Calculated properties

Formula & System & Theory & Remark & ¹⁷O quadrupolar coupling constant C_Q [MHz] & EFG asymmetry parameter η \\
\hline
amorphous ternary oxide containing indium and gallium in a mole ratio of 1 to 5 & O atom (bonded to 3 Ga; 2.77 Å from the defect) at an O vacancy (charge 0; the missing O was bonded to 3 Ga; nearest metals Ga at 1.4 Å, Ga at 1.7 Å, Ga at 2.1 Å, Ga at 3.1 Å and Ga at 3.6 Å) & r²SCAN & such values missed their lab check; a learned potential made the glass; the sign means little, as η is near 1 & -2.73 & 0.91 \\